First-principles data

We ran r2SCAN on the (010) surface of BaSbO2Cl (space group Cmcm) and found that its surface formation energy is 0.38 J/m^2.
We ran r2SCAN+rVV10 on the (101) surface of Mg3SeS2 (space group Cc) and found that its surface formation energy is 0.72 J/m^2.